First-principles data

1. C-type (bixbyite) Y₂O₃(111) without adsorbates, O atom (bonded to Mo) of intact adsorbed MoO2Cl2, areal coverage of 0.52 per square nanometer: r2SCAN on r2SCAN+rVV10 geometries (remark: partly dissociated, with a bond stretched by over 18%; at best metastable, as a reacted form is lower) ground-state q_Bader(O) -0.74 e
2. quartz (SiO₂) in No. 154, Al substitutional on Si complexed with a S substitutional on O, q = +3: r2SCAN Bader partial charge q on one oxygen atom lying 3.4 Å from the defect center -1.60 e, q_Bader(O) for one atom 3.5 Å from the defect center (lower of 2 distinct values at this distance) -1.65 e, partial charge q from Bader analysis of one O atom 3.5 Å away from the defect center, the higher in signed value of 2 types there -1.59 e, avg. Bader charge (2 O sites, 3.6 Å from defect center) -1.60 e, Bader partial charge q on one oxygen atom lying 3.8 Å from the defect center -1.65 e, Bader partial charge q on one oxygen atom lying 4.2 Å from the defect center -1.60 e